HSE06 (partly with r2SCAN force constants) + T-matrix run on ZB indium arsenide, substitutional lithium on the indium site, charge -2 (remark: not checked against measurements; the defect's scattering is probably a little low; a weak resonance can come from the cell's size; the change in the bonds probably reaches beyond the atoms calculated) finished: resonant frequency of phonon–defect scattering = 2.5 THz
rev-vdW-DF2 run on Ta(CH3O)N* + CH3O* formation from Ta(CH3O)2N* on the (10-11) plane of ε-TaN with a terminating N layer (remark: this method missed its lab check; an earlier saddle may be higher) finished: barrier height from the adsorbed reactant to the transition state = 0.91 eV
ωB97M-V//ωB97X-D3(BJ) run on gas-phase ion-pair formation e⁻ + AsH2(NEtMe) → AsH2⁻ + NEtMe⁺ (rearranged) + e⁻ (remark: not checked against measurements) finished: thermodynamic threshold (T = 0 K) = 6.21 eV
DFT-LDA run on (Sr, Ti)-codoped w-GaN with Sr on 8.33% and Ti on 8.33% of cation sites, stress-free, one quasi-random Ga40Sr4Ti4N48 cell (remark: not checked against measurements) finished: lattice parameter a = 3.226 angstrom, lattice constant c = 5.194 angstrom
r2SCAN+rVV10 run on single Pt atom on free-standing graphene with a C monovacancy whose 3 edge atoms are substituted by N, at the transition state for passing through (remark: the spin state depends on the k-mesh) finished: Hirshfeld spin moment of Pt = 0.08 μ_B, total magnetisation = 0 μ_B
transition-state theory with Eckart tunneling on CCSD(T)//ωB97X-D3(BJ) run on gas-phase reaction HF + SiH3OSiOSiH3 → SiHF(OSiH3)2, second reactant: a molecular model of a twofold Si, which is a silylene; surface modeled: silica (remark: not checked against measurements) finished: log₁₀ of the rate coefficient in cm³ molecule⁻¹ s⁻¹ at 100 °C in the high-pressure limit = -22.5, log₁₀ of the rate coefficient in cm³ molecule⁻¹ s⁻¹ at 200 °C in the high-pressure limit = -20.6, log₁₀ of the rate coefficient in cm³ molecule⁻¹ s⁻¹ at 300 °C in the high-pressure limit = -19.3, log₁₀ of the rate coefficient in cm³ molecule⁻¹ s⁻¹ at 400 °C in the high-pressure limit = -18.3
scalar-relativistic LDA run on isolated neutral Mg–Mn diatomic system, lowest electronic state found, relative to the separate atoms (remark: not checked against measurements) finished: potential energy of interaction with the atoms 2.8 Å apart = -0.340 eV, potential energy of interaction with the atoms 3 Å apart = -0.379 eV
HISS run on O vacancy with 2 added H atoms near the amorphous Al2O3/amorphous InGaZn4O7 interface, 0.4 Å into the amorphous Al2O3 from interface 2 (remark: one site in one model; one charge is only metastable; includes a wider rearrangement of the stack; the same calculation in HSE06 missed its lab check) finished: defect level (+2/+1) above EV of a-InGaZn4O7 = 5.11 eV, defect level (+2/0) above EV of a-InGaZn4O7 = 3.56 eV
r2SCAN+rVV10 run on V grown pseudomorphically on Au(100) (remark: this method missed its lab check on wetting) finished: differential formation energy per atom of monolayer 1, unstrained bulk metal reference (wetting if negative) = 0.66 eV, layer 2 addition energy per atom, relative to the equilibrium bulk metal = 0.11 eV, layer 3 addition energy per atom, relative to the equilibrium bulk metal = -0.08 eV, γ(1 ML/substrate) − γ(bare substrate), with μ_metal = E_bulk = 1.25 J m-2, Eb per atom at 1 ML vs. free atoms (positive = bound) = 4.25 eV, energy of the substrate-capped first monolayer relative to the uncapped overlayer, per film atom = -0.97 eV
r2SCAN+rVV10 run on initially bare Pt(111), after adsorbing 3.7 I per nm², reaction HI(g) → I(surface) + 1/2 H2(g), 0.80 nm² cell (remark: this method missed its lab check; r2SCAN+rVV10's magnetism here may be an artefact) finished: cumulative average reaction energy up to this coverage, starting from zero = -1.88 eV
DFT (PBEsol) run on rhodium silicide (RhSi) (space group Pnma), randomly distributed Si_Rh substitutional defects, 3.0 per 100 lattice sites, or 6% of the Rh sites (remark: a cell changed shape, which a film might not allow) finished: root mean square deviation (RMSD) of atomic positions from the lattice sites = 0.13 angstrom, largest principal strain against the perfect crystal at equal volume (in any cell, uncertain by up to 2 points) = 5.9 %
r2SCAN+rVV10 run on a-SiCN:H (39 at.% H, Si36N22C28H54), reaction Si-CH3 + HBr → Si-Br + CH4 of one molecule with one Si-CH3 bond, at one 1.86 Å bond picked as typical, with the attacked Si bonded to 2 N and 2 C, and the leaving C to 3 H and 1 Si at angles of 110°, 110° and 113° to the bond, in the product (remark: the glass is a bond-switching model) finished: distance of the molecule's bromine atom from the attacked silicon atom = 2.26 angstrom
harmonic transition-state theory on RPBE//rev-vdW-DF2 run on the reaction Si3H8* → SiH3SiH2* + SiH3* on Si-terminated PtSi(011) (axes b < a < c) (remark: the reactant is unbound in this method, so this means little) finished: base-10 logarithm of the forward reaction rate constant in s⁻¹ at 200 °C = 3.6, base-10 logarithm of the forward reaction rate constant in s⁻¹ at 300 °C = 5.2, base-10 logarithm of the forward reaction rate constant in s⁻¹ at 400 °C = 6.2
detailed balance with unit sticking on rev-vdW-DF2 run on RuCl4 adsorption on Ru/Si-terminated CsCl-type RuSi(110) (remark: this method missed its lab check on binding energies) finished: desorption rate constant at 200 °C, log10(k/s⁻¹) = -27.2, desorption rate constant at 300 °C, log10(k/s⁻¹) = -19.4, desorption rate constant at 400 °C, log10(k/s⁻¹) = -13.8
CCSD(T)//ωB97X-D3(BJ) run on gaseous NiCl2(NH3), name: amminedichloronickel (remark: not checked against measurements; a ground state's spin is unsure) finished: adiabatic ionisation potential (AIP) = 9.99 eV
PBEsol ΔSCF on r2SCAN+rVV10 geometries run on 0.25 ML O(fcc)/Ir(111)-(2×2), As atom (bonded to 3 H, and to Ir of the surface) of intact adsorbed AsH3, coverage 0.98 per nm² (remark: not checked against measurements) finished: ΔEB(As 3d5/2) relative to As bound to 3 H in AsH3(g), with the adsorbate-free work function φ added to the Fermi-referenced EB = -0.75 eV
RPBE//rev-vdW-DF2 run on O adatom layer on CoSi2(110) terminated by both Co and Si atoms, 1.21 nm² cell (remark: not checked against measurements; the surface itself rearranges) finished: average formation energy per adsorbate with respect to O2 gas, 9.9 adsorbates/nm² = -3.19 eV
DFT (r2SCAN) run on Zn in place of Si at the (011) twin boundary in C54-phase TiSi2, 0.88 solute atoms per nm², with a the shortest axis and c the longest finished: minimum Zn-Si internuclear distance = 2.34 angstrom, minimum Zn-Ti internuclear distance = 2.54 angstrom, Bader charge qB of the Zn impurity = -0.23 e, dilation normal to the GB plane relative to the clean GB = 0.02 angstrom
r2SCAN+rVV10 run on Hf0.5Zr0.5O2:La (Pca2₁, 6.25% cation-site substitution, 1.56% of O sites vacant for charge balance), (111) film at +1% biaxial strain, one quasi-random Hf15Zr15La2O63 cell finished: effective coordination number of La = 6.6, mean bond length of lanthanum atoms = 2.402 angstrom, effective coordination number of Hf = 6.7, mean bond length of hafnium atoms = 2.138 angstrom, effective coordination number of Zr = 6.5, mean bond length of zirconium atoms = 2.146 angstrom
RPBE//rev-vdW-DF2 run on elementary step SiBrCl3* + * → SiCl3* + Br* on TaSi2(10-12) with Si termination (remark: the reactant is unbound in this method, so this means little) finished: barrier height from the adsorbed reactant to the transition state = 0.65 eV
DFT (r2SCAN) run on amorphous indium zinc oxide with an atomic In:Zn ratio of 1:3, Zn atom (bonded to 4 O; 3.93 Å from the defect) at an O vacancy (charge 0; the missing O was bonded to 1 In and 3 Zn; nearest metals Zn at 1.8 Å, Zn at 1.8 Å, Zn at 1.8 Å, In at 2.2 Å and Zn at 3.1 Å) (remark: not checked against measurements; a learned potential made the glass; includes a lasting rearrangement of the glass; with the core hole its sign may differ) finished: initial-state ΔBE(Zn 1s) vs. the Zn mean in the defect-free film = -0.13 eV, Zn 1s binding energy shift in the initial-state approximation, relative to the same atom without the defect = -0.02 eV
transition-state theory on rev-vdW-DF2 on r2SCAN+rVV10 geometries run on non-crystalline AlN, one Kr atom (remark: not checked against measurements; a learned potential made the glass; uncertain by an order of magnitude or more; a real film may be far more permeable; in some cells a lower path may be missing, or the gas only turns or shifts at the saddle) finished: median log10 gas permeability over 5 cells (mol·m⁻¹·s⁻¹·Pa⁻¹, dilute limit, 25 °C) = -158.7, median log10 gas permeability over 5 cells (mol·m⁻¹·s⁻¹·Pa⁻¹, dilute limit, 200 °C) = -105.5, median log10 gas permeability over 5 cells (mol·m⁻¹·s⁻¹·Pa⁻¹, dilute limit, 400 °C) = -78.5
ωB97X-D3(BJ) run on gaseous Ir(OMe)3⁺, doublet, cation of: trimethoxoiridium finished: Ir partial atomic charge (Hirshfeld) = 0.69 e, minimum Hirshfeld fragment charge q(OMe) of one methoxo ligand = 0.09 e, highest charge on one methoxido ligand from Hirshfeld population analysis = 0.12 e, Hirshfeld spin population on the Ir atom = 0.78, lowest sum of Hirshfeld atomic spin populations over one methoxido ligand = 0.04, highest single-ligand methoxide spin population (Hirshfeld analysis) = 0.13
PBEsol ΔSCF on r2SCAN+rVV10 geometries run on bare NiAl(110), surface Ni atom (bonded to 6 Al and 4 Ni, and to O of the adsorbate; 0.1 Å below the adsorbate-free surface's top heavy atom) beside reacted acetic acid (split into C2H3O (on Al and Ni) and OH (on Al and Ni)), coverage 1.08 per nm² (remark: its lab check passed, but had no case like this; other products may be lower) finished: Ni 2p3/2 XPS peak position on a Fermi-referenced binding-energy scale calibrated with one measured line = 852.37 eV, binding energy offset of the nickel 2p3/2 photoemission peak from the substrate's own peak = -0.50 eV